| crystal | symmetry | system | method | remark | valence band maximum below the vacuum level [eV] | experiment |
|---|---|---|---|---|---|---|
| Bi4SeTe5 | Pm | sheet, 2 layers | PBE+D3(BJ) | doubtful | 5.24 | - |
| CsKSnCl₆(110) slab | F4̄3m, cubic | 7.4-Å-thick slab | GGA-PBE | - | 7.18 | - |
| ordered In₀.₅Ga₀.₅Se | P3m1, trigonal | 2D sheet, N = 3 layers | HSE06@PBE | doubtful | 5.66 | - |
| zirconium(IV) oxide (ZrO₂) | Pnma, orthorhombic | (001)-oriented surface, 9.7-Å-thick slab | r2SCAN meta-GGA | - | 6.39 | - |
| Ti₂N₂O(010) slab | Cmc2₁, orthorhombic | 6.0-Å-thick slab | GGA-PBEsol | - | 4.82 | - |
| w-boron nitride(112̄0) slab | P6₃mc, hexagonal | 7.6-Å-thick slab | r2SCAN meta-GGA | - | 6.88 | - |
| Ba2LaNbO6 | C2/m | (010) surface, 6.1 Å film | AM05 | - | 4.30 | - |
| TiSi₃C₄(112̄0) slab | P3m1, trigonal | 4.7-Å-thick slab | HSE06 hybrid DFT | doubtful: the step to a band edge, which was taken from another method's bands, may not hold here | 5.06 | - |
| elemental silicon-XII(101̄0) slab | - | d_slab = 3.4 Å, hydrogen termination | r2SCAN meta-GGA | - | 5.61 | - |
| reidite (zirconium(IV) silicate) | I4₁/a, tetragonal | (101)-oriented surface, 12.9-Å-thick slab | optB86b-vdW | - | 6.04 | - |
| MgSn₃O₄ | I4mm, tetragonal | 2D sheet, N = 2 layers | PBE0@PBE | doubtful | 6.01 | - |
| calcium molybdenum oxide (CaMoO₄) | I4₁/a, tetragonal | (001)-oriented surface, 8.3-Å-thick slab | DFT-LDA | - | 7.67 | - |
| Sb₂Se₂Te | R3m, rhombohedral | 2D sheet, 1-layer | rev-vdW-DF2 | doubtful | 5.69 | - |
| aluminium nitride (AlN) | - | (101̄0)-oriented surface, 5.4-Å-thick slab | DFT-LDA | - | 5.94 | AlN (P63mc): ionisation energy 9.5 eV (air-exposed epitaxial film, unchanged after sputter and anneal, synchrotron ARUPS) |
| PdSeS(100) slab | Pca2₁, orthorhombic | 11.7-Å-thick slab | r2SCAN meta-GGA | - | 5.27 | - |
| B2 caesium chloride(110) slab | - | 5.7-Å-thick slab | GGA-PBE | - | 5.12 | CsCl (Pm-3m): ionisation energy 7.71 eV (photoelectric threshold) |
| CdHgSe2 | Pmn21 | (100) surface, 11.0 Å film | r2SCAN meta-GGA | - | 5.79 | - |
| titanium(IV) oxide (TiO₂) | P6₂22, hexagonal | (101̄1)-oriented surface, 7.8-Å-thick slab | GGA-PBEsol | - | 7.92 | TiO2 (phase not stated): ionisation energy 7.3 eV |
| cadmium monoxide (CdO) | - | (001)-oriented film, thickness of about 12 Å, with substitution of the outermost Cd by Mg | revPBE | - | 4.82 | - |
| ordered GaS₀.₅Se₀.₅ | - | 2D sheet | PBEsol+SOC | doubtful | 6.08 | - |
| stishovite (silicon(IV) oxide) | - | (110)-oriented surface, 11.8-Å-thick slab | GGA-PBE | - | 7.90 | SiO2 (amorphous): ionisation energy 9.4 eV |
| tungsten(IV) sulfide (WS₂) | - | 2D sheet | HSE06 hybrid DFT | - | 6.12 | - |
| cadmium monoantimonide (CdSb) | Pbca, orthorhombic | (001)-oriented surface, 17.1-Å-thick slab | GGA-PBEsol | - | 4.43 | - |
| GeSSe | P3m1 | sheet, 1 layer | PBE+D3 | doubtful | 5.92 | - |
| tin monocarbide (SnC) | P6₃mc, hexagonal | (101̄0)-oriented surface, d_slab = 12.3 Å, hydrogen termination | vdW-DF-C09 | - | 4.46 | - |
| layered lithium niobite(112̄0) slab | - | 5.7-Å-thick slab | HSE06 hybrid DFT | - | 3.05 | - |
| BiP | R3m | (11-20) surface, 6.1 Å film | PW91 | - | 4.59 | - |
| ordered Cd₀.₅Zn₀.₅Cl₂ | C2/m, monoclinic | 2D sheet, N = 2 layers | HSE06@PBE | - | 8.78 | - |
| ordered Sc₀.₅Al₀.₅N(101̄0) slab | R3̄m, rhombohedral | 4.4-Å-thick slab | GGA-PBE | - | 3.22 | - |
| MgZnO2 | P3m1 | (11-20) surface, 8.2 Å film | r2SCAN+rVV10 | - | 5.98 | - |
| ordered NbAs₀.₅P₀.₅(010) slab | Pc, monoclinic | 14.3-Å-thick slab | GGA-PBE | - | 4.07 | - |
| indium(II) telluride (InTe) | R3m, rhombohedral | 2D sheet, 1-layer | PBE+D3(BJ) | - | 5.47 | - |